Computed values

compound  symmetry  theory  remark  magnetic moment per atom [μ_B/atom]
Li2CoO3  C2/c  r2SCAN+U  -  0.0
lithium nickel ruthenium oxide (LiNiRuO4)  No. 13  r2SCAN+U  the magnetic order is undecided  0.0
Li2AuCl  R-3m  DFT-r2SCAN  -  0.0
intermetallic Ni2ZnGa2Bi  No. 164  DFT-PBE  -  0.0
intermetallic ZrTaNi2Be2  No. 189  DFT-r2SCAN  -  0.0
intermetallic Ta3Ru2Rh  No. 51  DFT-r2SCAN  -  0.0
antifluorite Li2Te  -  DFT-r2SCAN  -  0.0
Tl2GeS3  No. 2  r2SCAN+rVV10  -  0.0
K3InP2  Ibam  DFT-HSE06  -  0.0
FePdOCl3  Pmn21  r2SCAN+U+rVV10  -  0.0
Ba2SbBSe5  No. 2  r2SCAN+rVV10  -  0.0
intermetallic ZrTl3  No. 221  DFT-r2SCAN  -  0.0
yttrium germanide (YGe2)  No. 191  DFT-PBE  -  0.0
PNH3Cl3  No. 31  r2SCAN+rVV10  -  0.0
Hf3Te2S2Br4  No. 12  r2SCAN+rVV10  -  0.0
intermetallic TmScPt2  No. 225  DFT-PBE  4f moments left out  0.0
potassium nickel sulfide (K2Ni3S4)  No. 70  r2SCAN+rVV10  -  0.0
strontium palladium fluoride (SrPdF4)  No. 140  DFT-PBE  -  0.0
titanium cadmium zinc boride (Ti2Cd5Zn2B2)  No. 187  DFT-r2SCAN  -  0.0
uranium nickel phosphide (UNiP)  No. 194  DFT-r2SCAN  -  0.0
promethium magnesium oxide (Pm2MgO4)  No. 55  DFT-r2SCAN  4f moments left out  0.0
cesium tin sulfide (Cs2Sn2S5)  No. 146  r2SCAN+rVV10  -  0.0
Mo4CoSiB2  I4/mcm  DFT-r2SCAN  -  0.3
cesium nickel palladium sulfide (CsNi2PdS4)  No. 65  DFT-PBE  -  0.1
cotunnite-type ZrO2  No. 62  r2SCANh  -  0.0
potassium gallium arsenide (K3GaAs2)  No. 72  HSEsol  -  0.0
rubidium lead iodide (RbPbI3)  No. 63  r2SCAN+rVV10  -  0.0
MgMn(HF2)2F2  P4/mnc  PBE0  -  0.0
Zr3Hf2P2Te4  No. 166  r2SCAN+rVV10  -  0.0
MnP-type PtSi  -  DFT-r2SCAN  -  0.0
intermetallic IrBe2  No. 139  DFT-r2SCAN  -  0.0
cesium rhodium fluoride (Cs2RhF7)  No. 69  DFT-r2SCAN  -  0.0